Computed values

Task: estimate the DD-PBE0 on r²SCAN geometries result for an extra Ni atom in amorphous SiO2 of ordinary density, built by bond switching (Fermi level at mid-gap) (remark: not checked against measurements; the glass is a bond-switching model).
Answer: thermodynamically stable charge state 1 e

Q: What does DD-PBE0 on r²SCAN geometries give for an K atom inserted into amorphous HfSiO4 (midgap Fermi level) (remark: not checked against measurements; a learned potential made the glass)?
A: The thermodynamically stable charge state is 1 e.

Q: What does HSE06 on r²SCAN geometries give for substitutional Si on the As site at the Ga core of the Lomer edge dislocation in GaAs (space group F-43m, #216) (Burgers vector 1/2⟨110⟩, line along ⟨110⟩, glide plane (001), core structure: 5/7 ring, one defect per 16.0 Å of line) (remark: not checked against measurements; the crystal between the cell's cores is strongly sheared)?
A: The most stable charge state at the dislocation core with the Fermi level 47% of the way up the gap is -1 e and the lowest-formation-energy charge state in the bulk crystal, E_F − E_V = 47% of E_g is -1 e.

Task: estimate the r²SCAN+rVV10 on r²SCAN geometries result for an Sr atom inserted into amorphous Ta2O5 (midgap Fermi level) (remark: not checked against measurements; a learned potential made the glass).
Answer: thermodynamically stable charge state 2 e

Q: What does HSE06 on r²SCAN geometries give for substitutional Ge on the In site at the P core of the Lomer edge dislocation in InP (space group F-43m, #216) (Burgers vector 1/2⟨110⟩, line along ⟨110⟩, glide plane (001), core structure: 5/7 ring, one defect per 16.7 Å of line) (remark: not checked against measurements; the crystal between the cell's cores is strongly sheared)?
A: The lowest-formation-energy charge state in the dislocation core, E_F at midgap is 1 e and the most stable charge state in the bulk with the Fermi level at mid-gap is 1 e.

Task: estimate the HSE06 on r²SCAN geometries result for Ge substituting for Si at an a-type threading edge dislocation (TED) in SiC (space group P63mc, #186) (4H stacking, [0001] line with b = 1/3⟨11-20⟩, glide on (1-100), lowest-energy reconstruction found for the core, single defect per 10.1 Å length of dislocation) (remark: not checked against measurements).
Answer: lowest-formation-energy charge state in the dislocation core, E_F at midgap 0.00 e, most stable charge state in the bulk with the Fermi level at mid-gap 0.00 e, core-site defect level (+1/0) above bulk E_v 1.06 eV and core-site defect level (0/-1) above bulk E_v 1.61 eV

Q: What does HSE06 on r²SCAN geometries give for substitutional Au on the Ge site at the Lomer dislocation core in Ge (space group Fd-3m, #227) (Burgers vector 1/2⟨110⟩, line along ⟨110⟩, glide plane (001), core structure: 5/7 ring, one defect per 16.1 Å of line) (remark: not checked against measurements; an electronic state is unsure; the crystal between the cell's cores is strongly sheared)?
A: The most stable charge state at the dislocation core with the Fermi level 12% of the way up the gap is -1 e, the lowest-formation-energy charge state in the bulk crystal, E_F − E_V = 12% of E_g is 1 e, the ε(+1/0) − E_VBM in the bulk is 0.11 eV, the ε(0/-1) − E_VBM in the bulk is 0.22 eV, the ε(-1/-2) − E_VBM in the bulk is 0.61 eV and the ε(-2/-3) − E_VBM in the bulk is 0.77 eV.

Task: estimate the r²SCAN+rVV10 on r²SCAN geometries result for interstitial Ag in a-SiN:H with 20 at.% H (midgap Fermi level) (remark: not checked against measurements; the glass is a bond-switching model; the guest binds to a flaw of the glass in some cells).
Answer: thermodynamically stable charge state 1 e

Task: estimate the r²SCAN+rVV10 on r²SCAN geometries result for an extra Mg atom in amorphous CaMgSi2O6 (Fermi level at mid-gap) (remark: not checked against measurements; a learned potential made the glass).
Answer: thermodynamically stable charge state 2 e

Q: What does r²SCAN+rVV10 on r²SCAN geometries give for an Mo atom inserted into amorphous GeS2 (midgap Fermi level) (remark: not checked against measurements; a learned potential made the glass; no lower charge was tried; the guest binds to a flaw of the glass in some cells)?
A: The thermodynamically stable charge state is 0.00 e.

Task: estimate the PBEsol on r²SCAN geometries result for an extra Sb atom in amorphous AlN (Fermi level at mid-gap) (remark: not checked against measurements; a learned potential made the glass).
Answer: thermodynamically stable charge state 1 e

Q: What does DFT (r2SCAN) give for densified glassy SiO2 with a single Mo interstitial (midgap Fermi level) (remark: not checked against measurements; the glass is a bond-switching model)?
A: The thermodynamically stable charge state is 1 e.

Q: What does PBEsol on r²SCAN geometries give for an extra Fe atom in amorphous Si3N4 (Fermi level at mid-gap) (remark: not checked against measurements; a learned potential made the glass; the guest binds to a flaw of the glass in some cells; charge or spin leaves the guest in some cells; this method may prefer other sites)?
A: The thermodynamically stable charge state is 0.00 e.

Task: estimate the r²SCAN+rVV10 on r²SCAN geometries result for an Sn atom inserted into amorphous TiO2 (midgap Fermi level) (remark: not checked against measurements; a learned potential made the glass).
Answer: thermodynamically stable charge state 4 e

Q: What does DD-PBE0 on r²SCAN geometries give for an Rh atom inserted into amorphous TiSi2O6 (midgap Fermi level) (remark: not checked against measurements; a learned potential made the glass)?
A: The thermodynamically stable charge state is 1 e.

Q: What does HSE06 on r²SCAN geometries give for interstitial Ag at the perfect screw dislocation in ZnS (space group F-43m) (Burgers vector 1/2⟨110⟩, line along ⟨110⟩, core structure: shuffle set, in the middle of a six-membered ring, one defect per 15.2 Å of line) (remark: not checked against measurements)?
A: The lowest-formation-energy charge state in the dislocation core, E_F at midgap is 1 e, the most stable charge state in the bulk with the Fermi level at mid-gap is 1 e, the core-site defect level (+1/0) above bulk E_v is 2.59 eV, the core-site defect level (0/-1) above bulk E_v is 2.69 eV and the ε(+1/-1) − E_VBM in the bulk is 3.23 eV.